Q: What does DFT-r2SCAN give for MnCo2PtN (P4/mmm)?
A: The average Mn Bader charge is 1.14 e, the average Co Bader charge is 0.68 e, the average Pt Bader charge is -1.06 e and the average N Bader charge is -1.44 e.

Task: estimate the DFT-r2SCAN result for Zr₃Se (P4₂/n, #86).
Answer: average Zr Bader charge 0.56 e and average Se Bader charge -1.69 e

Q: What does r²SCAN+U+rVV10 give for Cs₄Mn₃SnBr₁₂ (Im3̄m, #229)?
A: The average Cs Bader charge is 0.86 e, the average Mn Bader charge is 1.36 e, the average Sn Bader charge is 1.23 e and the average Br Bader charge is -0.73 e.

Task: estimate the DFT-r2SCAN result for Nb₂Si₂O₈(SO₄) (Cc, #9).
Answer: average Nb Bader charge 3.00 e, average Si Bader charge 3.34 e, average S Bader charge 4.17 e and average O Bader charge -1.40 e

Q: What does DFT-r2SCAN give for Y₃Mg₂RuIr₂Zn (Amm2, #38)?
A: The average Y Bader charge is 1.63 e, the average Mg Bader charge is 1.46 e, the average Ru Bader charge is -2.60 e, the average Ir Bader charge is -2.51 e and the average Zn Bader charge is -0.19 e.

Q: What does DFT-r2SCAN give for Mg₃In₇ (C2/m, #12)?
A: The average Mg Bader charge is 1.43 e and the average In Bader charge is -0.61 e.

Task: estimate the DFT-r2SCAN result for Sc4IrZn2Ga (R-3m).
Answer: average Sc Bader charge 1.50 e, average Ir Bader charge -2.56 e, average Zn Bader charge -0.94 e and average Ga Bader charge -1.57 e

Q: What does r²SCAN+rVV10 give for MgCr2S4 (P-3m1)?
A: The average Mg Bader charge is 1.70 e, the average Cr Bader charge is 1.37 e and the average S Bader charge is -1.11 e.

Q: What does DFT-r2SCAN give for BaSiO₃ (barium metasilicate) (C2/c, #15)?
A: The average Ba Bader charge is 1.66 e, the average Si Bader charge is 3.30 e and the average O Bader charge is -1.65 e.

Task: estimate the DFT-r2SCAN result for NbNiCu (P6/mmm, #191).
Answer: average Nb Bader charge 0.96 e, average Ni Bader charge -0.53 e and average Cu Bader charge -0.43 e

Task: estimate the DFT-r2SCAN result for Co₂IrGa₃ (P4/mmm, #123).
Answer: average Co Bader charge -0.30 e, average Ir Bader charge -0.95 e and average Ga Bader charge 0.52 e

Q: What does DFT-r2SCAN give for Y₂MgRh₅Ge₂ (P4/mbm, #127)?
A: The average Y Bader charge is 1.74 e, the average Mg Bader charge is 1.56 e, the average Rh Bader charge is -1.04 e and the average Ge Bader charge is 0.08 e.

Task: estimate the DFT-r2SCAN result for RaV₁₂S₁₆ (Cm, #8).
Answer: average Ra Bader charge 1.64 e, average V Bader charge 1.41 e and average S Bader charge -1.16 e

Task: estimate the DFT-r2SCAN result for CaB₂O₄ (calcium metaborate) (P6₃, #173).
Answer: average Ca Bader charge 1.63 e, average B Bader charge 2.44 e and average O Bader charge -1.63 e

Q: What does DFT-r2SCAN give for Na₂TlRhO₄ (P2/m, #10)?
A: The average Na Bader charge is 0.87 e, the average Tl Bader charge is 1.43 e, the average Rh Bader charge is 1.32 e and the average O Bader charge is -1.12 e.

Q: What does DFT-r2SCAN give for PrMgGa (P6̄2m, #189)?
A: The average Pr Bader charge is 1.25 e, the average Mg Bader charge is 1.29 e and the average Ga Bader charge is -2.54 e.